Simulation summary

We ran PBEsol on W3MoO12 [I4mm] (at 6 GPa) and found that its cell volume per atom is 13.4 Å³/atom.